Simulation summary

| Compound | Case | Functional | Remark | Result |
|---|---|---|---|---|
| amorphous In-Zn oxide (In:Zn = 2:1) | Zn atom (bonded to 4 O; 2.52 Å from the defect) at interstitial H (charge -1; as H on metal; nearest metals In at 1.9 Å, In at 2.0 Å, Zn at 2.5 Å, Zn at 2.8 Å and In at 3.0 Å) | r²SCAN | such values missed their lab check; a learned potential made the glass; usually not the lowest form at this charge; the sign means little, as η is near 1 | C_Q (e²qQ/h) of ⁶⁷Zn -17.4 MHz; asymmetry parameter η of the electric field gradient tensor 0.90 |
| pristine β-Si$_{3}$N$_{4}$(10$\bar{1}$0) | Cl atom (bonded to Si of the surface) of reacted SiMe3Cl (split into C3H9Si (on N) and Cl (on Si)), adsorbed at a surface density of 0.76 × 10¹⁴ per cm² | HSE06 ΔSCF on r2SCAN+rVV10 geometries | not checked against measurements; other products may be lower | core-level shift (CLS) of Cl 2p3/2 with respect to Cl bound to Si in the free chlorotrimethylsilane molecule 0.08 eV |